Computed values

Compound & Space group & System & Functional & Remark & Isotropic ⁷³Ge hyperfine coupling a [MHz] & Axial ⁷³Ge hyperfine coupling b (A∥ = a + 2b) [MHz] \\
\hline
alpha-quartz GeO2 & P3121 & Mg on Ge's site, charge -1, spin 1/2, about C2 symmetry, nucleus: Ge with 4 O at 1.73 to 1.74 Å, 4.43 Å from the atom with the most spin, mean of 2 alike & DFT-HSE06 & the isotropic part lacks core polarization & 0.71 & 0.02 \\
α-Al₂O₃ & R3̄c & calcium–germanium defect pair (CaAl–GeAl), charge +2, spin 1, about C1 symmetry, nucleus: Ge with 6 O at 1.87 to 1.93 Å, part of the defect, 5.3 Å from the atom with the most spin & DD-PBE0 on HSE06 geometries & the isotropic part lacks core polarization & 0.10 & -0.02 \\